Calculated properties

ScZr₂In in P4/mmm | DFT (r2SCAN) | CIELAB lightness 80 | CIELAB a* 5 | b* 6 | chroma C* 8
Sr₅Rh in Pnma | DFT (r2SCAN) | first-neighbor distance r(Sr–Rh) 3.01 Å
Ni2PtGe in Cmcm | DFT (r2SCAN) | optical absorption per unit volume of a small spherical particle in water between 400 and 700 nm 20 μm²/μm³ | optical absorption per unit volume of a small spherical particle in water between 700 and 1350 nm 5.5 μm²/μm³
La2MnZrS6 in P21/c | DFT (r2SCAN) | Vzz at the La nucleus -8.53 ×10²¹ V/m² | asymmetry parameter η of the La EFG tensor 0.29 | La quadrupolar coupling constant CQ (absolute value) 42.5 MHz | highest-frequency La NQR line 9.03 MHz | Vzz at the Mn nucleus 2.20 ×10²¹ V/m² | asymmetry parameter η of the Mn EFG tensor 0.57